Computed values

When a Zn atom (bonded to 4 O; 3.10 Å from the defect) at interstitial H (charge -1; as a hydroxyl; nearest metals Zn at 2.5 Å, Zn at 2.5 Å, Zn at 2.5 Å, Zn at 2.6 Å and Zn at 3.1 Å) in amorphous indium-zinc oxide (1:5 In:Zn) is calculated with r2SCAN (remark: not checked against measurements; a learned potential made the glass; it may ionize in a larger cell; metals trap two of the electrons, and in HSE06 such forms are almost never as stable as charge +1; without the cell's charged background, about 0.2 eV higher per unit of positive charge; with the core hole its sign may differ), the Zn 1s XPS binding energy shift (initial-state approximation) referenced to the mean of all Zn sites in the defect-free film is 0.19 eV and the change in the atom's initial-state Zn 1s binding energy on introducing the defect is 0.14 eV.
We ran r2SCAN+rVV10 on the (001) face of fluorinated anatase TiO₂ with terminal F at 4.7 nm⁻² and a HF coverage of 4.7 nm⁻² (1.28 nm² cell) (remark: a rebuilt layer, which a real surface needn't reach; from a provisional projection) and found that its initial-state average ICOHP of the back bonds to O left unbroken, for surface Ti that gains 2 added F neighbors is -4.36 eV and its mean ICOHP of the intact Ti–O back bonds after modification, for surface Ti bonded to 2 added F is -4.50 eV.